We ran GGA-PBEsol on Ag4Bi4Se7S (space group R3m) and found that its energy of mixing from AgBiSe2 and AgBiS2 in the R-3m structure is 2.558 meV/atom.
We ran r2SCAN+D4 on Ag$_{2}$Bi$_{2}$S$_{3}$Se (space group R$\bar{3}$m) (remark: doubtful: the cell and its end members may not have kept one structure) and found that its energy of mixing from AgBiSe2 and AgBiS2 in the R-3m structure is 7.485 meV/atom.